crystal  space group  functional  result
Ca2YTaN4  P2/m  DFT-r2SCAN  shear modulus 126 GPa; Young's modulus E 302 GPa; Poisson's ratio 0.20; density 6.31 g/cm³; bulk modulus of elasticity 168 GPa; elastic anisotropy (universal index) 0.13
monoclinic Cs$_2$PbSSe$_2$  C2/m, #12  r2SCAN+rVV10  computed minimum direct band gap with spin-orbit coupling 1.53 eV
orthorhombic CuSn$_2$Sr  Cmcm, #63  DFT-r2SCAN  shortest Cu–Sn bond length 2.57 angstrom; shortest Sr–Sn bond length 3.48 angstrom
orthorhombic F$_6$PbRbSc  Imma, #74  DFT-r2SCAN  Rb-site V$_{zz}$ 2.28 ×10²¹ V/m²; EFG asymmetry (Rb) 0.60; modulus of the rubidium nuclear quadrupole coupling e²Qq/h 7.37 MHz; max. NQR freq. (Rb) 3.90 MHz; Pb-site V$_{zz}$ -23.5 ×10²¹ V/m²; EFG asymmetry (Pb) 0.84
CsGeVI6  C2  r2SCAN+U+rVV10  magnetic moment 0.22 μ_B/atom
monoclinic Br$_8$Ga$_2$Hg  C2/m, #12  r2SCAN+rVV10  electron effective mass for density of states calculations 0.79 m0; effective density of states at the conduction band edge at room temperature 1.7e+19 cm⁻³; energy separation between the two lowest conduction bands 1.02 eV; hole effective mass m$_p$* 3.8 m0; m*$_{DOS}$,h 5.5 m0; valence band effective density of states N$_v$ at room temperature 3.2e+20 cm⁻³
cubic CuMgP  F-43m, #216  r2SCAN shifted to the HSE06 gap  direct-transition absorption coefficient α(589 nm) 2.9 per μm; ideal solar cell efficiency η (thickness L = 0.5 μm, direct absorption) 21.3 %
tetragonal RhZn$_3$  I4/mmm, #139  DFT-r2SCAN  Rh 4d electron count per atom (filled states) 8.9; occupied Rh 4d band center relative to the Fermi level -2.58 eV; Zn 3d electron count per atom (filled states) 10; occupied Zn 3d band center relative to the Fermi level -7.75 eV
orthorhombic Li$_2$MgSe$_4$Si  Pmn2$_1$, #31  DFT-r2SCAN  energy spacing of the two uppermost valence bands 0.05 eV
tetragonal Ge$_2$Pd$_2$Th  I4/mmm, #139  DFT-HSE06  computed electronic band gap 0.00 eV
NiSeO3  Pnma  r2SCAN+U  average volume of nickel atoms by Bader partitioning 9.1 Å^3; average volume of selenium atoms by Bader partitioning 11.5 Å^3; average volume of oxygen atoms by Bader partitioning 11.5 Å^3
monoclinic Se$_7$Sn$_4$U  Cm, #8  r2SCAN+rVV10  plasma frequency 1.12 eV; root-mean-square Fermi velocity 2.06 ×10⁵ m/s; ρλ 90.5 ×10⁻¹⁶ Ω m²; lowest plasma frequency ω$_p$ 0.35 eV; largest principal value of ω$_p$ 1.62 eV; ρλ along the most favorable axis 50.9 ×10⁻¹⁶ Ω m²
Li4SBr2  P4122  r2SCAN shifted to the HSE06 gap  n(0) 1.74; high-frequency dielectric constant ε$_∞$ 3.03; refractive index at 589 nm 1.78; static electronic birefringence 0.001; Δn at 589 nm 0.000; V$_d$ 31
hexagonal RuTe$_2$Y$_6$  P-62m, #189  r2SCAN+rVV10  unscreened Drude plasma frequency ħω_p 1.71 eV; lowest unscreened intraband plasma energy over electric-field directions 1.66 eV; lowest plasmon energy 13.92 eV; solar absorptance of an opaque sample 47 %; visible light transmittance of a 10 nm film 32 %; spectral extent of optical hyperbolicity 0.00 eV
orthorhombic CuNbRhTa  Pmmm, #47  DFT-r2SCAN  imaginary part of the interband dielectric function at 3 eV 14; imaginary part of the interband dielectric function at 5 eV 11
HfRuPtZn  F-43m  DFT-r2SCAN  average volume of hafnium atoms by Bader partitioning 11.8 Å^3; average volume of ruthenium atoms by Bader partitioning 17.9 Å^3; average volume of platinum atoms by Bader partitioning 20.8 Å^3; average volume of zinc atoms by Bader partitioning 11.4 Å^3